Computed values

compound  case  method  remark  ΔEB(O 1s, initial state) with respect to the pristine-film O average [eV]  initial-state contribution to the O 1s binding energy shift, referenced to the same atom with no defect present [eV]
amorphous InGaZnO4  O atom (bonded to 2 In and 1 Ga; 3.38 Å from the defect) at an O vacancy (charge 0; the missing O was bonded to 1 In and 3 Zn; nearest metals Zn at 1.7 Å, Zn at 1.9 Å, In at 2.0 Å, Zn at 2.5 Å and Ga at 3.5 Å)  r2SCAN  not checked against measurements; a learned potential made the glass; it may ionize in a larger cell; with the core hole its sign may differ  -0.24  -0.09